{"formula": "loss of one H atom from adsorbed Ir(CH2CHCH2)3 to the Ir(211) surface, leaving Ir(CH2CHCH2)2(CH2CCH2)* and H*", "xc": "rev-vdW-DF2", "remark": "this method puts whole depositions too far uphill", "reaction energy for separately adsorbed reactants and products [eV]": -0.86}
{"formula": "bare Si(100) in the p(2×2) buckled-dimer reconstruction", "case": "Cl atom (bonded to Si of the surface; one of 3 alike) of reacted GaCl3 (split into Ga (on Si) and 3 × Cl (on Si)), coverage 0.85 per nm²", "xc": "r2SCAN+rVV10", "remark": "other products may be lower", "d(Cl–Si_surf) [Å]": 2.13, "height above the topmost non-hydrogen atom of the adsorbate-free surface [Å]": 1.7}
{"formula": "substitutional nitrogen impurity (N_O) in amorphous In-Ga-Zn-O of composition In:Ga:Zn = 2:1:1", "case": "at an O site originally bonded to Ga at 1.86 Å, Ga at 1.88 Å, Zn at 2.10 Å, In at 2.14 Å", "xc": "DFT (r2SCAN)", "remark": "a learned potential made the glass; not checked against measurements, and a related check on crystals missed; a single hole may be bound too weakly; one site in one model", "(+1/0) donor level below the conduction band [eV]": 0.59, "(0/−1) acceptor level below the conduction band [eV]": 0.94, "(+1/0) donor level above the valence band [eV]": 0.58, "(0/−1) acceptor level above the valence band [eV]": 0.24}
{"formula": "reaction in which Br2 in water oxidizes the germanium–silicon bond of the SiGe model cluster Ge(SiH3)(OH)2-SiH3", "case": "3 further explicit waters, etchant at 1 mol/L, one-step oxidation", "xc": "LC-ωPBE-D3(BJ)/SMD//B3LYP-D4", "remark": "this method missed its lab check; the change with temperature is unreliable; ωB97M-V's barriers for Ge and SiGe are far above those from measured etch rates", "log₁₀(k_TST/s⁻¹) per bond (80 °C, [etchant] = 1 M)": -3.5}
{"formula": "bare Mo(110)", "case": "reaction MoO2Cl2 → MoO2Cl* + Cl* at a full inhibitor layer of ethanethiol (bound by EtSH → C2H5S* + ½ H2; 5.9 per nm²), 1.54 nm² cell, gas at 10 Pa", "xc": "transition-state theory on r2SCAN+rVV10", "remark": "not checked against measurements; from a constrained structure, not a true saddle; the adsorbed precursor is ionized, so this holds only at about one per cell; the top may be a constrained point on the way into the layer; with estimated vibrations", "log10 of the forward prefactor in s⁻¹ at 400 °C, with the adsorbed state as the initial state": 12.2, "log10(k/s⁻¹) from the adsorbed state at 400 °C": 4.4}
{"formula": "quartz (silica)", "sg": "P3221", "case": "complex of Al on the Si site and a Cu interstitial defect, charge +1, spin 1/2, about C1 symmetry, nucleus: Cu with 3 O at 1.86 to 1.99 Å, part of the defect and with the most spin", "xc": "r2SCAN on HSE06 geometries", "remark": "transition-metal guests' couplings missed their lab check; the orbital term is left out, and may be large", "axial hyperfine parameter b of copper-63 (A∥ = a_iso + 2b) [MHz]": -235}
{"formula": "the gas-phase dissociation GeCl(OMe) → Ge(OMe) + Cl", "xc": "CCSD(T)//ωB97X-D3(BJ)", "remark": "not checked against measurements", "ΔE_diss(0 K) [eV]": 4.27}
{"formula": "fluorinated α-Al2O3(0001), with 15.3 bridging F per nm², after replacing 0.7 O per nm² by 2 F each", "case": "reaction O(surface) + 2 HF(g) → 2 F(surface) + H2O(g), 1.37 nm² cell", "xc": "rev-vdW-DF2//r2SCAN+rVV10", "remark": "not checked against measurements; a rebuilt layer, which a real surface needn't reach", "average reaction energy from zero to this coverage [eV]": -0.15}